{"formula": "RuLiO3(100) surface", "sg": "Pnma", "case": "10.3 Å thick", "xc": "LDA", "vacuum work function [eV]": 5.29}
{"formula": "BiMgO3(11-20) surface", "sg": "R-3", "case": "8.4 Å thick", "xc": "MS0", "ionization energy [eV]": 6.05}
{"formula": "InHgCuTe3(010) surface", "sg": "Cm", "case": "8.9 Å thick", "xc": "r2SCAN", "mean nearest-neighbour (NN) spacing [Å]": 2.634, "vertical distance between the film's topmost and bottommost nuclei [Å]": 7.234, "minimum nearest-neighbour distance [Å]": 2.518}
{"formula": "NbInO4(001) surface", "sg": "P2/c", "case": "10.3 Å thick", "xc": "r2SCAN", "ionization energy [eV]": 7.03}